Task: estimate the HSE06 result for the silicon interstitial in rhombohedral bismuth telluride (space group R-3m).
Answer: nearest-neighbour distance d_NN of Si (neighbour: Te), charge +4 2.51 Å and nearest-neighbour distance d_NN of Si (neighbour: Te), charge +2 2.55 Å